MN15 run on Hf2SnS4Se2 (space group P3m1), P substituting for S (site 4 of 4), 1 in 16 (remark: doubtful: a missing or small moment may come from starting with too little spin, or none) finished: calculated maximum bandgap in the neighbourhood of the Fermi energy = 0.858 eV, calculated E_gap (HOMO-LUMO) = 0.000 eV, net spin magnetic moment per cell = 0.000 Bohr magnetons, max. atomic spin moment ms = 0.000 Bohr magnetons